Simulation summary

TaSnS4 in P2/m, two-dimensional (2D) nanosheet, 1 layer by DFT-LDA -> work function 5.8 eV
Mn3Zn2Al in P4/mmm, (110) slab, 7.8 Å film by DFT (PBE) -> surface energy per unit area 1.7 J m-2
Pd2Au3Ag in C2/m, (100) slab, 6.9 Å film by DFT-LDA (remark: doubtful: it includes the strain energy of another functional's geometry) -> surface energy per unit area 1.6 J m-2
TaWS2Se2 in P3m1 by rev-vdW-DF2 -> average DOS within approximately ±0.4 eV of the Fermi level 0.374 states/eV per atom
HgSiN2 in R3m by DFT (PBEsol) -> cell parameter a 3.121 Å, length of lattice vector c 17.61 Å
zirconium ditelluride in P-3m1, two-dimensional (2D) nanosheet, 4 layers by PBE+D3(BJ) -> average DOS within approximately ±0.2 eV of the Fermi level 0.336 states/eV per atom
TiRhCu2Al8 in P422 by DFT (PBEsol) -> cell parameter a 6.129 Å, length of lattice vector c 4.948 Å
Ti2AlGaO6 in R3 by RPBE (remark: doubtful: it includes the strain energy of another functional's geometry) -> ΔH_f -2.3 eV atom⁻¹
Zr2Rh2BiSb in R3m by r²SCAN+rVV10 -> electron band mass 1.58 mₑ
ZrPI in P3m1 by PET-OMat-S+D3(BJ) (machine-learned potential) -> K_0 28 GPa
In2S2Se in C2, (100) surface, 19.8 Å film by r²SCAN+D3(BJ) -> calculated lowest direct bandgap 0.751 eV
rock-salt TiN in Fm-3m, (001) surface, 4.3 Å film by AM05 -> calculated band-gap energy 0.0 eV; vs experiment: bulk TiN (rock-salt (B1), Fm-3m): band gap = 0 eV (a metal, no gap)
TiNb3Mo2C3 in P3m1, vanadium substituting for Ti, 1 in 4 by DFT (PBE) -> cell parameter a 3.092 Å, length of lattice vector c 14.50 Å, average distance from the impurity site to the 3 nearest atoms 2.059 Å, relative change in volume per atom -0.540 %
TiNiSi2 in Pmn21 by DFT-LDA -> atomic volume 12 Å³/atom
Ti4C3N in Pm-3m, neutral N monovacancy (V_N), 32-atom cell, from the pure elements by MACE-MPA-0 (machine-learned potential) -> defect formation energy 2.8 eV
MoAl5 in R-3c, neutral Al monovacancy (V_Al) (next to 9 Al and 3 Mo), 48-atom cell, Al-rich by r²SCAN+rVV10 -> defect formation energy 1.4 eV
Sn2GeZnO4 in Pm by rVV10 (remark: doubtful: the cell and its end members may not have kept one structure) -> mixing energy relative to Sn3ZnO4 and Ge3ZnO4 in the Pmm2 structure 4.485 meV/atom
Al5InSe4S2, two-dimensional (2D) nanosheet by DFT (PBE) (remark: doubtful) -> electron affinity 3.7 eV
Ni6AlBi in Pmm2 by DFT (PBEsol) -> cell parameter a 4.156 Å, b lattice parameter 5.262 Å, length of lattice vector c 4.448 Å, mass density 10.04 g/cc, ⟨d_NN⟩ 2.498 Å, average nearest-neighbor distance around Bi (CN = 12) 2.629 Å
PdSb2 in Pa-3, (111) surface, 7.5 Å film by PET-OMat-S (machine-learned potential) -> surface energy per unit area 0.7 J m-2
In2AlGaO6 in R3 by PBEsol+D3(BJ) -> ΔH_f -2.1 eV atom⁻¹
hafnium mononitride in Fm-3m, Sn substituting for Hf (Sn_Hf), 1 in 16 by DFT (PBE) -> average DOS within approximately ±0.4 eV of the Fermi level 0.294 states/eV per atom
rhombohedral boron nitride by MACE-MPA-0 (machine-learned potential) (remark: doubtful: it includes the strain energy of another functional's geometry) -> ΔH_f -1.3 eV atom⁻¹; vs experiment: formation enthalpy = -247.6 kJ/mol (r-BN (rhombohedral), 298 K, derived from measured w-BN to r-BN transformation enthalpy, transformation enthalpy calorimetry)
PZT 50/50 in Pmm2, Sb substituting for Pb (Sb_Pb), 1 in 8 by DFT (PBEsol) -> energy of substitution 1.5 eV
PdNiGeSi in Pmn21, (010) slab, 5.7 Å film by DFT (PBE) -> work function 4.7 eV
Hf2SSe2Te in Pm by PBE+D3(BJ) (remark: doubtful) -> average DOS within approximately ±0.2 eV of the Fermi level 0.099 states/eV per atom
Mg2Zn3O5 in I-4m2, F substituting for O (F_O) (next to 4 Mg), 20% F by r2SCAN meta-GGA -> calculated maximum gap around the Fermi energy 0.969 eV, calculated ε(lowest unoccupied) − ε(highest occupied) 0.000 eV; vs experiment: Zn0.6Mg0.4O (alloy, wurtzite, P63mc): optical gap = 4.35 eV (film, 298 K, direct-gap plot, excitonic edge, barrier layer, optical transmittance)
SnGeSi6O16 in C2/m by DFT-LDA -> atomic volume 8 Å³/atom
TiWRu2 in P4/mmm, (110) slab, 10.4 Å film by DFT (PBE) -> surface energy per unit area 2.4 J m-2
Hf3TiC2N2 in R3m, neutral Hf monovacancy (V_Hf) (site 3 of 3), 32-atom cell by rev-vdW-DF2 -> average DOS within approximately ±0.4 eV of the Fermi level 0.177 states/eV per atom
indium(III) sulfide in R-3c, (0001) slab, 8.9 Å film by PET-OMAD-S (machine-learned potential) -> surface energy per unit area 0.1 J m-2
GaAl3N3P in P3m1, (11-20) slab, 5.0 Å film by DFT (PBE) -> surface energy per unit area 1.1 J m-2